Computed values

We ran optB88-vdW//r2SCAN+rVV10 on the reaction O-H* + MoCl5 → O-MoCl4* + HCl at a full inhibitor layer of dichlorodimethylsilane (bound by SiMe2Cl2 + H* → SiC2H6Cl* + HCl; 2.8 per nm²) on a-SiO<sub>2</sub> (4.1 OH/nm²) (1.45 nm² cell) (remark: not checked against measurements; one patch of a glass that a learned potential made; the slab has a lower form) and found that its E<sub>TS</sub> relative to the separated reactants is 0.61 eV, its surface reaction barrier starting from the adsorbed state is 1.29 eV, its ΔE<sub>TS</sub>, inhibited minus uninhibited surface, each at its best site is 1.23 eV, its E(adsorbed products) − E(separated reactants) is 0.22 eV and its reaction energy between isolated reactants and isolated products is 0.03 eV.
When the reaction O-H* + Hf(NMe2)4 → O-Hf(NMe2)3* + HNMe2 (Hf(NMe2)4 = tetrakis(dimethylamido)hafnium) at a full inhibitor layer of 1,2,4-triazole (bound by triazole + OH* → C2H2N3* + H2O; 4.2 per nm²) on a-HfO<sub>2</sub> (6.7 OH/nm²) (1.19 nm² cell) is calculated with r2SCAN+rVV10 (remark: not checked against measurements; one patch of a glass that a learned potential made), the E<sub>TS</sub> relative to the separated reactants is -0.07 eV, the surface reaction barrier starting from the adsorbed state is 1.26 eV and the ΔE<sub>TS</sub>, inhibited minus uninhibited surface, each at its best site is 1.98 eV.
We ran r2SCAN+rVV10 on the reaction Ru(tmm)(CO)3 → Ru(tmm)(CO)2* + CO* (Ru(tmm)(CO)3 = tricarbonyl(trimethylenemethane)ruthenium) at a full inhibitor layer of acetylacetone (enol) (bound by Hacac → C5H7O2* + ½ H2; 3.4 per nm²) on pristine TiN(100) (1.78 nm² cell) (remark: not checked against measurements; from a constrained structure, not a true saddle) and found that its E<sub>TS</sub> relative to the separated reactants is 2.74 eV and its ΔE<sub>TS</sub>, inhibited minus uninhibited surface, each at its best site is 3.51 eV.
We ran r2SCAN+rVV10 on the reaction Hf(MeCp)2Me(OMe) → Hf(MeCp)2(OMe)* + Me* (Hf(MeCp)2Me(OMe) = methoxo(methyl)bis(methylcyclopentadienyl)hafnium) at a full inhibitor layer of 3-hexyne (bound by hexyne → C6H9* + ½ H2; 3.4 per nm²), less one molecule per cell, on bare W(110) surface (1.48 nm² cell) (remark: not checked against measurements; from a constrained structure, not a true saddle) and found that its E<sub>TS</sub> relative to the separated reactants is 1.27 eV, its surface reaction barrier starting from the adsorbed state is 2.24 eV and its ΔE<sub>TS</sub>, inhibited minus uninhibited surface, each at its best site is 4.35 eV.
We ran rev-vdW-DF2//r2SCAN+rVV10 on the reaction HfCl4 → HfCl3* + Cl* at a full inhibitor layer of 1,2,4-triazole (bound by triazole → C2H2N3* + ½ H2; 5.4 per nm²) on bare Cu(111) surface (1.48 nm² cell) (remark: not checked against measurements; from a constrained structure, not a true saddle; the inhibitors move aside, over an unknown barrier) and found that its E<sub>TS</sub> relative to the separated reactants is -1.05 eV, its surface reaction barrier starting from the adsorbed state is 0.42 eV and its ΔE<sub>TS</sub>, inhibited minus uninhibited surface, each at its best site is -0.42 eV.
When the reaction Ru(EtCp)2 → C14H17Ru* + H* (by C-H scission; Ru(EtCp)2 = bis(ethylcyclopentadienyl)ruthenium) at a full inhibitor layer of trimethylamine (bound by NMe3 → C3H8N* + ½ H2; 3.2 per nm²), less one molecule per cell, on bare Ru(0001) (1.57 nm² cell) is calculated with optB88-vdW//r2SCAN+rVV10 (remark: not checked against measurements), the E<sub>TS</sub> relative to the separated reactants is -0.43 eV, the surface reaction barrier starting from the adsorbed state is 0.66 eV, the ΔE<sub>TS</sub>, inhibited minus uninhibited surface, each at its best site is 1.24 eV and the E(adsorbed products) − E(separated reactants) is -1.02 eV.
We ran rev-vdW-DF2//r2SCAN+rVV10 on the reaction [C2H2N3]* + Hf(NMe2)4 → NMe2* + [C2H2N3]Hf(NMe2)3 (Hf(NMe2)4 = tetrakis(dimethylamido)hafnium) at a full inhibitor layer of 1,2,4-triazole (bound by triazole + NH2* → C2H2N3* + NH3; 3.4 per nm²), less one molecule per cell, on a-Si<sub>3</sub>N<sub>4</sub> with 4.3 NH<sub>2</sub>/nm² and 4.3 NH/nm² (1.16 nm² cell) (remark: not checked against measurements; its edge-sharing tetrahedra may be unusually reactive; one patch of a glass that a learned potential made; the slab has a lower form) and found that its E<sub>TS</sub> relative to the separated reactants is 0.84 eV, its surface reaction barrier starting from the adsorbed state is 1.91 eV, its E(adsorbed products) − E(separated reactants) is -1.43 eV and its reaction energy between isolated reactants and isolated products is -0.75 eV.
When the reaction Mo(CO)6 → Mo(CO)5* + CO at a full inhibitor layer of ethanol (bound by EtOH + OH* → C2H5O* + H2O; 5.4 per nm²), less one molecule per cell, on a-Al<sub>2</sub>O<sub>3</sub> (7.2 OH/nm²) (1.11 nm² cell) is calculated with ωB97M-V//r2SCAN+rVV10 (remark: not checked against measurements; an unconfirmed saddle; one patch of a glass that a learned potential made; the slab has a lower form), the E<sub>TS</sub> relative to the separated reactants is 2.47 eV and the surface reaction barrier starting from the adsorbed state is 3.28 eV.
We ran rev-vdW-DF2 on r2SCAN+rVV10 geometries on the reaction Si-H + H2S → Si-SH + H2 of one molecule with one Si-H bond in a-SiN:H ([H] = 20 at.%, cell composition Si<sub>44</sub>N<sub>62</sub>H<sub>26</sub>) (at one 1.48 Å bond picked for a low product, with the attacked Si bonded to 1 H and 3 N, and the leaving H to 1 Si) (remark: barely checked against measurements; the glass is a bond-switching model; probably about 0.2 eV too low, to judge by coupled cluster on molecules) and found that its transition state energy E<sub>TS</sub> (referenced to the free gas and pristine glass) is 1.25 eV and its E<sub>TS</sub> − E(lowest state of the molecule beside the bond) is 1.95 eV.
When the reaction Ru(tmm)(CO)3 → Ru(tmm)(CO)2* + CO* (Ru(tmm)(CO)3 = tricarbonyl(trimethylenemethane)ruthenium) at a full inhibitor layer of 3-hexyne (bound by hexyne → C6H9* + H*; 2.6 per nm²), less one molecule per cell, on bare C54-TiSi2(001) (1.57 nm² cell) is calculated with rev-vdW-DF2//r2SCAN+rVV10 (remark: not checked against measurements; the slab has a lower form), the E<sub>TS</sub> relative to the separated reactants is -1.05 eV and the ΔE<sub>TS</sub>, inhibited minus uninhibited surface, each at its best site is 1.21 eV.
We ran rev-vdW-DF2//r2SCAN+rVV10 on the reaction MoCl5 → MoCl4* + Cl* at a full inhibitor layer of acetic acid (bound by AcOH + OH* → C2H3O2* + H2O; 4.1 per nm²), less one molecule per cell, on a-TiO<sub>2</sub> (4.1 OH/nm²) (1.46 nm² cell) (remark: not checked against measurements; one patch of a glass that a learned potential made) and found that its E<sub>TS</sub> relative to the separated reactants is -0.30 eV, its surface reaction barrier starting from the adsorbed state is 0.73 eV, its ΔE<sub>TS</sub>, inhibited minus uninhibited surface, each at its best site is 0.80 eV and its E(adsorbed products) − E(separated reactants) is -0.61 eV.
We ran r2SCAN+rVV10 on the reaction [C4H9S]* + GaCl3 → Cl* + [C4H9S]GaCl2* at a full inhibitor layer of butanethiol (bound by BuSH → C4H9S* + ½ H2; 5.9 per nm²), less one molecule per cell, on bare Mo(110) surface (1.54 nm² cell) (remark: not checked against measurements; the top may be a constrained point on the way into the layer) and found that its E<sub>TS</sub> relative to the separated reactants is 0.29 eV.
We ran PBE0-D3(BJ) on r2SCAN+rVV10 geometries on the reaction Si-CH3 + HCl → Si-Cl + CH4 of one molecule with one Si-CH3 bond in organosilicate glass (SiCOH) with one methyl group to each Si (modelled as Si22C22O33H66) (mean over 3 typical bonds) (remark: barely checked against measurements; the glass is a bond-switching model; probably about 0.2 eV too low, to judge by coupled cluster on molecules) and found that its transition state energy E<sub>TS</sub> (referenced to the free gas and pristine glass) is 1.72 eV and its E<sub>TS</sub> − E(lowest state of the molecule beside the bond) is 2.18 eV.
When the reaction Hf(NMe2)4 → C8H23HfN4* + H* (by C-H scission; Hf(NMe2)4 = tetrakis(dimethylamido)hafnium) at a full inhibitor layer of ethanol (bound by EtOH → C2H5O* + ½ H2; 5.4 per nm²), less one molecule per cell, on bare Co(0001) surface (1.47 nm² cell) is calculated with rev-vdW-DF2//r2SCAN+rVV10 (remark: not checked against measurements; the reference layer relaxed to a lower form), the E<sub>TS</sub> relative to the separated reactants is 0.79 eV, the surface reaction barrier starting from the adsorbed state is 1.34 eV and the E(adsorbed products) − E(separated reactants) is 0.27 eV.